DFT results

Task: estimate the rev-vdW-DF2 result for the band of the Si-O stretch of OH bonded to Si (mixed with the motion of the slab's own bonds; one mode per cell) at the reacting site before the step O-HfCl3* + MeOH → O-HfCl2(OMe)* + HCl (earlier: HfCl4 binds at O-H and loses Cl as HCl) on α-cristobalite SiO₂(101) slab bearing 4.9 single silanols (≡Si-OH) per square nanometer of surface (A_cell = 1.6 nm²).
Answer: average interatomic distance in the bonds that stretch 1.633 Å